tetragonal Sc2CuAgS4 (I-4) by PBEsol (remark: doubtful) → hole effective mass m_h* harmonically averaged over directions 1.287 mₑ
YAl3In2N6 (P3m1) by PET-MAD-S 1.6 (machine-learned potential) → heat of formation -0.88 eV atom⁻¹
orthorhombic Sn4Ta3Zr3 (Amm2) by vdW-DF-cx → average DOS within approximately ±0.2 eV of the Fermi level 0.414 states/eV per atom
trigonal Ni2CoGe6 (P-3m1) by SevenNet-0 (machine-learned potential) → heat of formation -0.21 eV atom⁻¹
rhombohedral KBrF6 (R-3) by PBEsol → heat of formation -1.60 eV atom⁻¹
Mo2WS6, two-dimensional structure, +2.4% biaxial strain in its plane by CHGNet 0.3.0+D3(BJ) (machine-learned potential) → E_strained − E_unstrained 15.62 meV/atom, average in-plane stress σ_2D (+ tensile, − compressive) 3.554 N/m
K4ZnP2 (R-3m), +3% shear strain between [0001] and [1-100] by PBE → conduction-band effective mass 0.27 mₑ
TaSe2, two-dimensional structure, +3% uniaxial strain along a shortest lattice vector, other dimensions held by PBEsol → average DOS within approximately ±0.2 eV of the Fermi level 0.786 states/eV per atom, E_strained − E_unstrained 8.999 meV/atom, uniaxial membrane stress (negative in compression) 2.838 N/m